When an isolated TiO2(100) slab of 8 cation layers cleaved from bulk anatase (I41/amd) (bare slab subjected to a biaxial strain of +2%) is calculated with PBEsol on r2SCAN+rVV10 geometries (remark: not checked against measurements; these methods wrongly put other TiO2 phases below rutile), the energy relative to the bulk rutile (P42/mnm) phase without strain is 173.3 meV per cation and the energy of the equally strained crystal that it was cut from relative to the bulk rutile (P42/mnm) phase without strain is -40.8 meV per cation.